Computed values

bare Al(111), reacted hexafluorobutadiene (split into 2 × F (on Al) and C4F4 (on Al)), coverage 0.91 per nm² | r²SCAN on r²SCAN+rVV10 geometries (remark: other products may be lower) | work function of the adsorbate-covered surface: 5.73 eV
bare Cu(100), reacted W(CO)6 (split into C5O5W (on Cu) and CO (on Cu)), coverage 0.99 per nm² | r²SCAN on r²SCAN+rVV10 geometries (remark: other products may be lower) | work function of the adsorbate-covered surface: 5.18 eV
clean Co(0001), intact adsorbed HfBr4, at a coverage of 1.19/nm² | r²SCAN on r²SCAN+rVV10 geometries | work function of the adsorbate-covered surface: 4.59 eV
bare NiSi(010), in the setting Pnma, whose b is the shortest axis, intact adsorbed CpH, coverage 0.89 per nm² | r²SCAN on r²SCAN+rVV10 geometries (remark: the thin slab distorts; the surface is metastable, as it has a lower form) | work function of the adsorbate-covered surface: 4.19 eV
clean Ta(110), reacted SF6 (split into FS (on Ta) and 5 × F (on Ta)), at a coverage of 0.81/nm² | r²SCAN on r²SCAN+rVV10 geometries (remark: other products may be lower) | work function of the adsorbate-covered surface: 4.92 eV